At the RPBE//rev-vdW-DF2 level, the surface reaction CHCHCHCHCO_ads → CCHCHCHCO_ads + H_ads on single-crystal Co(0001) shows a reaction barrier measured from the adsorbed reactant of 0.45 eV.
According to RPBE//rev-vdW-DF2, cyclo[C(CHCH<sub>2</sub>)CHCHCHCHCH]* + * → cyclo[C(CHCH)CHCHCHCHCH]* + H* over Mo(110) has a reaction barrier measured from the adsorbed reactant of 0.66 eV and an energy of the activated complex relative to the reactant in the gas phase of -1.22 eV.
According to r²SCAN+rVV10//rev-vdW-DF2, the surface reaction Ta(CH<sub>3</sub>)<sub>2</sub>NCl<sub>2</sub>(ads) → Ta(CH<sub>3</sub>)<sub>2</sub>Cl<sub>2</sub>(ads) + N(ads) on ε-TaN(10-11) with N termination (remark: the same calculation in rev-vdW-DF2 missed its lab check; a lower path, on which other bonds change too, may exist; the barrier may be too low, as DFT didn't follow the whole path) has a reaction barrier measured from the adsorbed reactant of 1.69 eV.
According to r²SCAN+rVV10//rev-vdW-DF2, the reaction Mo((CH3)3CN)(N(CH3)2)* → Mo((CH3)3CN)* + N(CH3)2* on Si-terminated tetragonal MoSi2(112) (remark: the same calculation in rev-vdW-DF2 missed its lab check; only an estimate, as no saddle converged) has a reaction barrier measured from the adsorbed reactant of 0.92 eV.
According to optB88-vdW//rev-vdW-DF2, the reaction AlF3* → AlF2* + F* on Ir(111) (remark: the same calculation in rev-vdW-DF2 missed its lab check) has a reaction barrier measured from the adsorbed reactant of 1.11 eV and an energy of the activated complex relative to the reactant in the gas phase of -0.16 eV.
At the r²SCAN+rVV10//rev-vdW-DF2 level, the COH* → OH* + C* step on silicon-terminated C54-TiSi<sub>2</sub>(111) (remark: the same calculation in rev-vdW-DF2 missed its lab check) shows a reaction barrier measured from the adsorbed reactant of 0.27 eV.
According to rev-vdW-DF2, the reaction CH3CNC* → CH2CNC* + H* on Ru(10-15) (remark: this method missed its lab check) has a reaction barrier measured from the adsorbed reactant of 0.52 eV.
According to optB88-vdW//rev-vdW-DF2, Si<sub>3</sub>H<sub>8</sub>* → SiH<sub>3</sub>SiH<sub>2</sub>* + SiH<sub>3</sub>* on Si-terminated RhSi(011) (MnP type, lattice parameters b < a < c) (remark: the same calculation in rev-vdW-DF2 missed its lab check; it probably has a faster way to split; only an estimate, as no saddle converged) has a reaction barrier measured from the adsorbed reactant of 0.72 eV and an energy of the activated complex relative to the reactant in the gas phase of -0.16 eV.
At the rev-vdW-DF2 level, the surface reaction BH<sub>2</sub>Cl_ads → BHCl_ads + H_ads on single-crystal Rh(211) (remark: this method missed its lab check) shows a reaction barrier measured from the adsorbed reactant of 0.05 eV and an energy of the activated complex relative to the reactant in the gas phase of -2.47 eV.
At the rev-vdW-DF2 level, SiClF<sub>2</sub>(ads) → SiClF(ads) + F(ads) on Si-terminated CoSi<sub>2</sub>(111) (remark: this method missed its lab check) shows a reaction barrier measured from the adsorbed reactant of 0.59 eV.
At the rev-vdW-DF2 level, the surface reaction SiCl<sub>2</sub>OC(CH<sub>3</sub>)(CHC(CH<sub>3</sub>)(O))(ads) → acac(ads) + SiCl<sub>2</sub>(ads) on IrSi(011) with Si termination (lattice parameters b < a < c) (acac: acetylacetonate) (remark: this method missed its lab check) shows a reaction barrier measured from the adsorbed reactant of 0.78 eV.
According to RPBE//rev-vdW-DF2, the dissociation of adsorbed RuH<sub>2</sub>(PF<sub>3</sub>) into adsorbed RuH<sub>2</sub> and PF<sub>3</sub> on the Al-terminated RuAl(100) surface has a reaction barrier measured from the adsorbed reactant of 1.72 eV.
At the RPBE//rev-vdW-DF2 level, HCl* + * → Cl* + H* on Si-terminated NbSi<sub>2</sub>(10-12), with * a surface site (remark: the saddle has no imaginary mode on a rigid slab; the saddle is mainly another motion than the bond's breaking) shows a reaction barrier measured from the adsorbed reactant of 0.12 eV and an energy of the activated complex relative to the reactant in the gas phase of 0.14 eV.
According to rev-vdW-DF2, the reaction Ti(NH3)I* → Ti(NH3)* + I* on N/Ti-terminated TiN(100) (remark: this method missed its lab check; the top lies below the separated reactants or products) has a reaction barrier measured from the adsorbed reactant of 0.62 eV.
According to optB88-vdW//rev-vdW-DF2, the surface reaction CHCHC(CHC)CHC_ads → CCHC(CHC)CHC_ads + H_ads on single-crystal Ni(111) (remark: the same calculation in rev-vdW-DF2 missed its lab check) has a reaction barrier measured from the adsorbed reactant of 0.64 eV.